Calculated properties

RPBE//r²SCAN+rVV10 predicts that the removal of one surface atom as GeO(g) on Ge(111) whose top Ge atoms each carry one H, after 14.4 O per nm² have adsorbed (lateral cell area of 1.25 nm²) (remark: not checked against measurements; a rebuilt layer, which a real surface needn't reach; an upper bound) has a removal energy (at the easiest site found, with any ligands taken from the surface) of 1.72 eV.